First-principles data

InLa$_{3}$O$_{6}$ [Cmc2$_{1}$, orthorhombic] was studied in DFT (r2SCAN), where its rms atomic displacement of lanthanum per Cartesian direction at 0 K equals 0.033 Å, its rms atomic displacement of indium per Cartesian direction at 0 K equals 0.036 Å and its rms atomic displacement of oxygen per Cartesian direction at 0 K equals 0.060 Å.
Within r2SCAN+U, PdNi$_{2}$O$_{4}$ [Cmmm, orthorhombic] is found to have an rms atomic displacement of nickel per Cartesian direction at 0 K of 0.039 Å, an rms atomic displacement of palladium per Cartesian direction at 0 K of 0.028 Å and an rms atomic displacement of oxygen per Cartesian direction at 0 K of 0.052 Å.
Within DFT (r2SCAN), caesium hexafluoroplatinate(IV) (Cs$_{2}$PtF$_{6}$) [P$\bar{3}$m1, trigonal] is found to have an rms atomic displacement of cesium per Cartesian direction at 0 K of 0.047 Å, an rms atomic displacement of platinum per Cartesian direction at 0 K of 0.035 Å and an rms atomic displacement of fluorine per Cartesian direction at 0 K of 0.070 Å.
Within DFT (r2SCAN), PdEu$_{2}$H$_{4}$ [Pnma, orthorhombic] is found to have an rms atomic displacement of europium per Cartesian direction at 0 K of 0.039 Å, an rms atomic displacement of palladium per Cartesian direction at 0 K of 0.042 Å and an rms atomic displacement of hydrogen per Cartesian direction at 0 K of 0.167 Å.
Y$_{2}$GeTe$_{4}$ [C2/m, monoclinic] was studied in r2SCAN+rVV10, where its rms atomic displacement of yttrium per Cartesian direction at 0 K equals 0.044 Å, its rms atomic displacement of germanium per Cartesian direction at 0 K equals 0.057 Å and its rms atomic displacement of tellurium per Cartesian direction at 0 K equals 0.041 Å.
Within DFT (r2SCAN), Na2ZnCl4 [Pnma] is found to have an rms atomic displacement of sodium per Cartesian direction at 0 K of 0.078 Å, an rms atomic displacement of zinc per Cartesian direction at 0 K of 0.054 Å and an rms atomic displacement of chlorine per Cartesian direction at 0 K of 0.066 Å.
Within DFT (r2SCAN), Co$_{3}$U$_{2}$Ge [P6$_{3}$/mmc, hexagonal] is found to have an rms atomic displacement of uranium per Cartesian direction at 0 K of 0.029 Å, an rms atomic displacement of cobalt per Cartesian direction at 0 K of 0.041 Å and an rms atomic displacement of germanium per Cartesian direction at 0 K of 0.036 Å.
LaAu$_{3}$(CN)$_{6}$·3H$_{2}$O [P6$_{3}$/mcm, hexagonal] was studied in r2SCAN+rVV10, where its rms atomic displacement of lanthanum per Cartesian direction at 0 K equals 0.036 Å, its rms atomic displacement of gold per Cartesian direction at 0 K equals 0.041 Å, its rms atomic displacement of carbon per Cartesian direction at 0 K equals 0.068 Å, its rms atomic displacement of oxygen per Cartesian direction at 0 K equals 0.088 Å, its rms atomic displacement of nitrogen per Cartesian direction at 0 K equals 0.077 Å and its rms atomic displacement of hydrogen per Cartesian direction at 0 K equals 0.163 Å.
Within DFT (r2SCAN), ScY$_{3}$O$_{6}$ [Cmc2$_{1}$, orthorhombic] is found to have an rms atomic displacement of yttrium per Cartesian direction at 0 K of 0.035 Å, an rms atomic displacement of scandium per Cartesian direction at 0 K of 0.040 Å and an rms atomic displacement of oxygen per Cartesian direction at 0 K of 0.056 Å.
B2 PdCa was studied in DFT (r2SCAN), where its rms atomic displacement of calcium per Cartesian direction at 0 K equals 0.054 Å and its rms atomic displacement of palladium per Cartesian direction at 0 K equals 0.050 Å.
AlScCO [R$\bar{3}$m, rhombohedral] was studied in DFT (r2SCAN), where its rms atomic displacement of scandium per Cartesian direction at 0 K equals 0.043 Å, its rms atomic displacement of aluminum per Cartesian direction at 0 K equals 0.043 Å, its rms atomic displacement of carbon per Cartesian direction at 0 K equals 0.053 Å and its rms atomic displacement of oxygen per Cartesian direction at 0 K equals 0.053 Å.
sulfospurrite (calcium sulphosilicate) was studied in DFT (r2SCAN), where its rms atomic displacement of calcium per Cartesian direction at 0 K equals 0.048 Å, its rms atomic displacement of silicon per Cartesian direction at 0 K equals 0.042 Å, its rms atomic displacement of sulfur per Cartesian direction at 0 K equals 0.046 Å and its rms atomic displacement of oxygen per Cartesian direction at 0 K equals 0.062 Å.